{"formula": "rhombohedral FeAuF6", "sg": "R-3", "case": "+1.6% equibiaxial strain in (10-10)", "xc": "r²SCAN", "remark": "without LO-TO splitting", "ω_max(Γ) [cm^-1]": 509}